Calculated properties

At the ωB97M-V/SMD//B3LYP-D4 with 12 explicit outer waters level, [Ru(C6H8N3O2)(H2O)3]²⁺(aq) (octahedral, doublet, ligand bound by 1 amine N, 1 carboxyl O and 1 ring N, protonated at ring N; ligand, in any protonation state: L-histidinate) shows a sum of IAO charges on the outer-shell water molecules of 0.47 e. According to ωB97M-V/SMD//B3LYP-D4 with 12 explicit outer waters, the aqueous [In(HP2O7)(OH)(H2O)3]⁻ ion (octahedral, singlet, ligand bound by 2 phosphoryl O, protonated at phosphoryl O; ligand, in any protonation state: pyrophosphate) has a sum of IAO charges on the outer-shell water molecules of -0.03 e.